Simulation summary

r²SCAN run on F grain boundary diffusion along the Σ9 (114)[1-10] symmetric tilt boundary in fcc Rh (remark: this method missed its lab check) finished: segregation energy from its most stable site in bulk Rh (negative if bound) = -0.87 eV